Calculated properties

Crystal & Case & Theory & Remark & Quadrupole interaction constant C_Q of the ⁷¹Ga nucleus [MHz] \\
\hline
amorphous InGaZnO4 of low density (5.53 g/cm³) & Ga atom (bonded to 5 O at 1.84 to 2.05 Å), defect-free, quenched sample 7 & r2SCAN with semicore states & such values missed their lab check; a learned potential made the glass & -13.5 \\
amorphous In-Ga-Zn oxide (In:Ga:Zn = 1:3:2) & Ga atom (bonded to 4 O; 4.00 Å from the defect) at interstitial H (charge -1; as a hydroxyl; nearest metals Ga at 2.4 Å, Zn at 2.6 Å, In at 2.9 Å, Zn at 3.0 Å and Zn at 3.0 Å) & LAK on r2SCAN geometries & such values missed their lab check; a learned potential made the glass; metals trap two of the electrons, and in HSE06 such forms are almost never as stable as charge +1; includes a lasting rearrangement of the glass & -10.9 \\